When bulk BaCu2S2 (α, Pnma) is measured, the band gap is 2.3 eV. Calculations on the alpha-BaCu<sub>2</sub>S<sub>2</sub> (001) surface (10.2 Å film) with HSE yield a calculated direct band gap of 1.533 eV.
Calculations on the In<sub>2</sub>Te (001) surface (No. 12) (6.2 Å film) with HSE yield a vacuum work function of 3.56 eV.
Calculations on Pt substituting for Ni in δ-Al<sub>3</sub>Ni<sub>2</sub> (No. 164) (1 in 12) with PBEsol+DMFT yield a largest screened d-shell local moment in the paramagnetic phase of 0.030 μ_B and a largest unscreened (instantaneous) d-shell local moment of 0.944 μ_B.
Calculations on the (101) surface of BaGd2PdO5 (P4/mbm) (4.4 Å film) with HSE yield a maximum local spin moment of 6.922 μ_B.
Calculations on Sc<sub>4</sub>Te<sub>3</sub>Se<sub>3</sub> (No. 5) with GGA-PBEsol yield a formation energy referenced to the R-3c phases of Sc<sub>2</sub>Te<sub>3</sub> and Sc<sub>2</sub>Se<sub>3</sub> of 31.33 meV atom⁻¹ and a directionally averaged hole effective mass (harmonic mean) of 0.202 m0.
With r²SCAN, we obtain for ScIn<sub>2</sub>AlO<sub>6</sub> (No. 146) a calculated largest eigenvalue gap in the neighborhood of the Fermi level of 3.495 eV and a calculated E<sub>gap</sub> (HOMO-LUMO) of 3.495 eV.
Calculations on SrPd<sub>4</sub>Si (No. 51) with r²SCAN yield a unit cell dimension a of 7.895 angstrom, a cell parameter along the b axis of 3.823 angstrom and a unit-cell parameter c of 7.159 angstrom.
Calculations on HfPdCuSi<sub>2</sub> (No. 119) with r²SCAN yield an electronic DOS in a window of about ±0.2 eV centered on the Fermi energy of 0.252 states/eV per atom.
Calculations on a neutral Cs vacancy in Cs<sub>2</sub>UO<sub>2</sub>Cl<sub>4</sub> (No. 12) (36-atom cell, from the pure elements) with GGA-PBEsol yield an E<sub>f</sub> of 5.41 eV.
Calculations on a neutral In vacancy in Au<sub>3</sub>In (No. 221) (32-atom cell, Au-rich) with PET-OMat-S (machine-learned potential) yield an E<sub>f</sub> of 0.11 eV.
Calculations on Ba<sub>4</sub>GeTeI<sub>2</sub> (No. 10) with HSEsol yield a calculated band gap E<sub>g</sub> of 0.37 eV.
With r²SCAN, we obtain for Hf2ZrAuN (P4/mmm) a theoretical density of 12.80 g cm⁻³, a mean nearest-neighbor separation of 2.381 angstrom, a mean Hf–neighbor distance (2 nearest neighbors) of 2.194 angstrom and a mean Zr–neighbor distance (2 nearest neighbors) of 2.221 angstrom.
With r²SCAN, we obtain for the (100) surface of YB2C (Pbam) (6.7 Å film) a mean nearest-neighbor separation of 1.811 angstrom, a vertical distance between the film's topmost and bottommost nuclei of 5.790 angstrom and a closest atom–atom distance of 1.511 angstrom.
Calculations on the FePdNi (100) surface (No. 107) (5.2 Å film) with HSE (remark: doubtful: the result may have an error that comes from the set-up or the analysis) yield a maximum local spin moment of 3.435 μ_B.
Calculations on the LiTiFePt (110) surface (No. 216) (6.2 Å film) with LDA (remark: doubtful: it includes the strain energy of another functional's geometry) yield a surface formation energy of 2.13 J m-2.
Calculations on the CaLaZnIn (110) surface (No. 216) (8.0 Å film) with HSE (remark: doubtful: it includes the strain energy of another functional's geometry) yield a surface formation energy of 0.78 J m-2.
Calculations on O substituting for F in Hg<sub>3</sub>S<sub>2</sub>F<sub>2</sub> (No. 199) (25% O) with LDA yield a total spin magnetic moment of the cell of 1 μ_B and a maximum local spin moment of 0.409 μ_B.
With LDA, we obtain for the MnSi<sub>2</sub> (001) surface (No. 139) (3.7 Å film) an electronic DOS in a window of about ±0.2 eV centered on the Fermi energy of 1.153 states/eV per atom, a spin polarization around the Fermi energy of -2.31 %, a maximum local spin moment of 1.988 μ_B, a magnetocrystalline anisotropy K per atom (K > 0 for an easy axis) of 0.089 meV atom⁻¹, a magnetocrystalline anisotropy constant times film thickness, K·t (positive for an easy axis) of 0.455 mJ/m² and a m<sub>L</sub> (most magnetic element) of 0.013 μ_B.
With r²SCAN, we obtain for Sc substituting for Ca in CaCu<sub>3</sub>O<sub>4</sub> (No. 65) (1 in 4) an electronic DOS in a window of about ±0.4 eV centered on the Fermi energy of 0.156 states/eV per atom, a spin polarization around the Fermi energy of -26.55 %, a total spin magnetic moment of the cell of 3.749 μ_B and a maximum local spin moment of 0.507 μ_B.
With r2SCAN+D3(BJ), we obtain for a neutral O vacancy (site 2 of 3) in LiSc<sub>2</sub>RuO<sub>6</sub> (No. 14) (40-atom cell, from the pure elements) (remark: not the ground state) an E<sub>f</sub> of 4.14 eV.
Calculations on the U<sub>2</sub>Ir<sub>2</sub>Sn (100) surface (No. 127) (11.4 Å film) with r²SCAN yield a magnetic moment per atom of 0.79 μB/atom.
With GGA-PBEsol, we obtain for Co substituting for Ti (12-fold site) in Ti5Te4 (I4/m) (10% Co) (remark: doubtful: the cells may differ in a second way, such as a distortion that only some of them made, so their differences needn't come from the stated change) a spin polarization around the Fermi energy of -8.60 %, a total spin magnetic moment of the cell of 1.479 μ_B and a maximum local spin moment of 1.287 μ_B.
Calculations on In substituting for Pb in SrCaPb (Pnma) (1 in 8) with r²SCAN yield a total spin magnetic moment of the cell of 0.935 μ_B and a maximum local spin moment of 0.232 μ_B.
With PET-OMat-S (machine-learned potential), we obtain for ReWCr<sub>10</sub> (No. 2) a formation energy of 0.03 eV/atom.